DFT results

Compound, Symmetry, Case, Functional, Remark, Spin density integrated over the atom's Voronoi cell [electrons]
HfZrO4 (hafnium zirconate), "Pc, #7", "vacancy–W complex (V_{O}–W_{Hf}), polar orthorhombic phase, Hf and Zr in alternate (001) planes, charge 0, spin 1, on the O site with 2 Hf and 2 Zr at a mean 2.19 Å, about C1 symmetry, nucleus: Zr with 7 O at 2.04 to 2.29 Å, 3.46 Å from the atom with the most spin", DD-PBE0 on HSE06 geometries, -, 0.005
HfO2, Pca21, "Ta on Hf's site next to interstitial H, charge -3, spin 1/2, about C1 symmetry, nucleus: Hf with 7 O at 2.06 to 2.19 Å, 3.48 Å from the atom with the most spin", PBEsol on HSE06 geometries, the electron may be partly the host's own, 0.011